Calculated properties

When ordered Mg0.5Hg0.5Te in I-42d, #122 is calculated with r2SCAN, on the structure from HSEsol, of the electrons alone, at long wavelengths, the refractive index in r2SCAN is 2.750 and the birefringence in r2SCAN is 0.024.
When BaTi2O5 in C2, #5 is calculated with r2SCAN, on the structure from r2SCAN+rVV10, of the electrons alone, at long wavelengths, the refractive index in r2SCAN is 2.219 and the birefringence in r2SCAN is 0.067.
When Ba3Al2As4 in Pnma is calculated with r2SCAN, on the structure from HSEsol, of the electrons alone, at long wavelengths, the refractive index in r2SCAN is 2.925 and the birefringence in r2SCAN is 0.100.